r²SCAN-L predicts that FeAl3 (P42/mnm) has a median energy of the optical transitions of 2.802 eV.
HSE06+D3(BJ) gives orthorhombic SnSSe (Pmc2₁) a median energy of the optical transitions of 5.711 eV.
r2SCAN meta-GGA gives orthorhombic Ag₂GeS₃ (Cmc2₁) a median energy of the optical transitions of 5.122 eV.
rSCAN predicts that B1 PbSe has a median energy of the optical transitions of 2.874 eV.
Hartree-Fock gives orthorhombic La₂OSe₂ (Cmcm) a median energy of the optical transitions of 12.20 eV.
B1WC predicts that rhombohedral Ga₆AsP₅ (R3) has a median energy of the optical transitions of 5.205 eV.
HSE06 hybrid DFT predicts that InGaZnO4 (Cm) has a median energy of the optical transitions of 10.91 eV.
SCAN0 predicts that orthorhombic ordered YGa₂Sc₀.₅Al₀.₅N₄ (Amm2) has a median energy of the optical transitions of 8.411 eV.
DSH predicts that monoclinic BaIn₂O₄ (P2₁/m) has a median energy of the optical transitions of 11.18 eV.
HSE06+BSE gives monoclinic CaH₄O₂BrCl (Cm) a median energy of the optical transitions of 7.935 eV.
r2SCAN meta-GGA gives tetragonal LiAg₂PSe₄ (I4̄2m) a median energy of the optical transitions of 4.665 eV and an energy of mixing from Li3PSe4 and Ag3PSe4 in the I-42m structure of 4.891 meV/atom.
evGW0@r²SCAN predicts that monoclinic MgP₄ (P2₁/c) has a median energy of the optical transitions of 5.535 eV.